We ran rev-vdW-DF2 on adsorbed SiCl2I2 on the Ni-terminated (100) surface of δ-Ni2Si (axis convention b < a < c) (remark: some starts fell apart, so it may be short-lived) and found that its minimum adsorbate–surface I–Ni distance is 2.51 Å, its d_max(Cl-Si) within the adsorbate is 2.06 Å and its length of the Si–I bond in the adsorbed state is 2.51 Å.